[RPBE] Au diffusion along the Σ5 (310)[001] symmetric tilt grain boundary in fcc Cu (remark: the same calculation in r2SCAN missed its lab check): Q = E_f + E_m along [001] (E_f = 0 if no defect must form) = 1.20 eV, Q = E_f + E_m along [1-30] (E_f = 0 if no defect must form) = 1.36 eV, activation energy in the easiest direction minus the bulk value = -0.36 eV, difference between grain-boundary and bulk activation energies plus segregation energy (lowest-barrier direction) = -0.88 eV